Simulation summary

1. cubic YPd₃ (111)/body-centered tetragonal In (101) interface: r²SCAN+rVV10 interface separation energy 2.38 J/m2, shortest film–substrate distance 2.72 Å, contact potential 0.18 eV
2. amorphous P0.7Ga0.3O1.89N0.21 on 4H-SiC: r2SCAN (remark: a learned potential made the glass) density of the dielectric 2.537 g cm⁻³, insulator's high-frequency relative permittivity ε∞ 2.232
3. cubic CdS (110) on top of tetragonal AlInAs₂ (100) [zincblende (110)], lattice match 3: r²SCAN+rVV10 with dielectric-dependent hybrid r²SCAN band edges (remark: this method missed its lab check) band offset VBM(film) − VBM(substrate) -1.45 eV, band offset CBM(film) − CBM(substrate) -0.43 eV
4. perovskite PrScO₃ (101)/tetragonal PbTiO₃ (100) interface: r²SCAN+rVV10 interface separation energy 2.76 J/m2, shortest film–substrate distance 1.84 Å, interface dipole Δ -0.67 eV
5. FeLu on amorphous SiO2: r2SCAN (remark: a learned potential made the glass) effective work function of the metal on the dielectric 3.430 eV, Φm,vac (separated metal slab) 2.870 eV, work per unit area to separate the interface without relaxation 2.138 J/m2
6. P4/nmm ZrSiS(001) on Ama2 Sr2SnS4(100): r²SCAN+rVV10 shortest film–substrate distance 3.01 Å, interface dipole Δ 0.48 eV
7. cubic CoSi (100)/cubic antiperovskite Ca₃PN (100) interface: r²SCAN+rVV10 (remark: this method failed a lab check: work of separation) interface separation energy 1.99 J/m2
8. tetragonal AlGaAs₂ (100) [zincblende (110)] on top of tetragonal Ga₂AsP (100) [zincblende (110)]: HSE06 (remark: not checked against measurements) band offset VBM(film) − VBM(substrate) 0.00 eV, band offset CBM(film) − CBM(substrate) 0.00 eV
9. orthorhombic SrNbO₃ (010)/orthorhombic Ir₃Si₄ (100) interface: r²SCAN+rVV10 interface separation energy 2.39 J/m2, shortest film–substrate distance 1.67 Å, contact potential -2.87 eV
10. cubic LaAlO₃ (110) (distorted by relaxation)/bcc Mo (110) interface: r²SCAN+rVV10 (remark: an idealized interface; this method failed its lab check) inverse interfacial capacitance density including ionic relaxation 0.2 m²/F, relaxed-ion interfacial contribution to the equivalent oxide thickness 0.1 Å
11. chalcopyrite AgAlTe₂ (110) on top of hexagonal MoSe₂ (0001): r²SCAN+rVV10 with HSE06 band edges band offset VBM(film) − VBM(substrate) -0.15 eV, band offset CBM(film) − CBM(substrate) 0.41 eV
12. orthorhombic Ba₅Sb₄ (100) on top of cubic ScNiBi (100): r²SCAN+rVV10 with HSE06 band edges band offset VBM(film) − VBM(substrate) -0.41 eV, band offset CBM(film) − CBM(substrate) 0.10 eV
13. P-62m TaN(10-10) on C2/m Sb2AsS2(20-1): r²SCAN+rVV10 (remark: this method failed a lab check: work of separation) interface separation energy 2.05 J/m2
14. tetragonal Zr₃Ge (110)/hexagonal MoS₂ (0001) interface: r²SCAN+rVV10 (remark: this method failed a lab check: work of separation) interface separation energy 2.56 J/m2
15. Pnnm Pd2B(101) on Fdd2 TiP2S6(100): r²SCAN+rVV10 (remark: this method failed a lab check: work of separation) interface separation energy 0.80 J/m2
16. Im-3m Na(110) on Ia-3 Dy2O3(110): r²SCAN+rVV10 (remark: this method failed a lab check: work of separation) interface separation energy 0.74 J/m2